Computed values

[DFT (r2SCAN)] zinc palladium rhodium oxide (ZnPdRh2O6) (#65): nearest neighbours (Pd–O) = 1.94 Å, nearest neighbours (Rh–O) = 1.97 Å, nearest neighbours (Zn–O) = 2.14 Å